Simulation summary

PBEsol ΔSCF on r2SCAN+rVV10 geometries run on low-cristobalite SiO2 (101) facet terminated by single silanols at 4.9/nm², N atom (in C4H13N2OSn; bonded to 2 C and Sn; one of 2 alike) of the adsorbed product of the step O-Sn(NMe2)3* + H2O → O-Sn(NMe2)2(OH)* + HNMe2 (earlier: Sn(NMe2)4 binds at O-H and loses NMe2 as HNMe2), adsorbate coverage of 0.61 per nm² (remark: its lab check passed, but had no case like this; the product may have lower forms) finished: N 1s BE (vs. E_vac of the adsorbate-free surface, one-point calibration to experiment) = 404.32 eV
r2SCAN ΔSCF on r2SCAN+rVV10 geometries run on β-Si3N4(0001) with 6.0 NH2 and 6.0 NH per nm², surface N atom (bonded to 2 H and Si, and to Ti of the adsorbate; donating an H bond to N; 0.1 Å above the adsorbate-free surface's top heavy atom) beside intact adsorbed Ti(OiPr)4, coverage 0.67 per nm² (remark: its lab check passed, but had no case like this) finished: N 1s BE (vs. E_vac of the adsorbate-free surface, one-point calibration to experiment) = 402.26 eV, N 1s binding energy shift relative to the substrate peak = 1.84 eV, initial-state contribution to the N 1s core-level shift relative to the substrate peak = 1.21 eV, final-state relaxation term in BE(N 1s) − BE(substrate N 1s) = 0.63 eV